DFT results

Crystal  Symmetry  Case  Theory  Result
Mn2GaTaO6  R3  -  r2SCAN+U  magnetic moment 0.0 μB/atom
Mg2SeS  R-3m  -  r2SCAN  volume 19 Å³/atom
In5As3S3  Pmm2  -  G0W0@r2SCAN  calculated excess of the least direct gap over the band gap by G0W0, before the exciton 0.00 eV
TbCu2Al3  P6/mmm  -  r2SCAN  bulk modulus 109 GPa
Ta16Ru48Be  P3m1  no spin  r2SCAN  volume 15 Å³/atom
La2Au  Pnma  -  r2SCAN  bulk modulus 46 GPa
Ca2Rh3Sb  R-3m  -  r2SCAN  shear modulus 50 GPa; Young's modulus 131 GPa
HfTi4N4  I4/m  carbon interstitial (C_i)  r2SCAN  binding energy of one added C atom 1.77 eV; volume that one added C atom takes up 2.0 Å³; change of the cell's net moment with one C atom added 0.00 μB
AlHF2  C2/c  -  DD-r2SCANH  calculated band gap 10.7 eV
La6Rh3Au  P2_1/m  (10-2) face  r2SCAN  work function 2.7 eV
YFe4Al8  I4/mmm  -  r2SCAN  elongation of the equilibrium shape 1.04; flatness of the equilibrium shape 1; share of the equilibrium shape on its main form of face 31 %; mean surface energy of the equilibrium shape 1.81 J/m²; formation energy of a 5 nm particle -0.173 eV per atom; sphericity of the equilibrium shape 0.96
Sr2TeF2  P-3m1  -  r2SCAN  volume 24 Å³/atom